| Formula | Symmetry | Theory | avg. distance from Ni to its 2 NNs [Å] | avg. distance from Co to its 2 NNs [Å] |
|---|---|---|---|---|
| CoNi2Sn2S2 | C2/m | GGA-PBEsol | 2.159 | 2.159 |